We ran r2SCAN+U on Cu₃Co₉O₁₆ in R3m and found that its net moment is 0.21 μB/atom.
We ran DFT-r2SCAN on AcCuSn in P6₃/mmc and found that its energy of formation is -0.63 eV/atom.
We ran DFT-r2SCAN on Ti₉Cr₄Co in P6₃/mmc and found that its volume is 15.7 Å³/atom.
We ran r2SCAN+U+rVV10 on Cs₂NaMoBr₆ in Fm3̄m and found that its distance to the next valence band of its spin is 0.11 eV.